Q: What does LAK on r²SCAN geometries give for a Zn atom (bonded to 5 O; 2.32 Å from the defect) at an O vacancy (charge +2; the missing O was bonded to 3 Ga and 1 Zn; nearest metals Ga at 2.1 Å, Zn at 2.3 Å, Ga at 2.4 Å, Ga at 2.4 Å and Ga at 3.1 Å) in low-density amorphous InGaZnO$_{4}$ (5.53 g/cm³) (remark: such values missed their lab check; a learned potential made the glass; the sign means little, as η is near 1)?
A: The ⁶⁷Zn quadrupole coupling constant (C_Q) is 27.5 MHz.